formula; system; method; distance between cobalt and the coordinating oxygen of the ligand [angstrom]; Co–OH bond length [angstrom]; minimum Co–O(H2O) bond distance [angstrom]; longest Co–water bond distance [angstrom]
[Co(H3SiO4)(OH)(H2O)4]+ in water; "octahedral, singlet, ligand bound by 1 O, protonated at O ×3; ligand, in any protonation state: silicate"; B3LYP-D4/C-PCM with no outer waters; 1.870; 1.857; 1.934; 1.983